DFT results

| crystal | symmetry | functional | remark | result |
|---|---|---|---|---|
| La5YGe4 | Cc | DFT-r2SCAN | the magnetic order is undecided | site magnetic moment (max.) 0.09 Bohr magnetons; saturation magnetisation μ_0M_s 0.01 T; absolute DOS spin polarization at E_F 10 % |
| NiGe₃ | #166 | DFT-r2SCAN | - | formation energy per atom -0.01 eV per atom |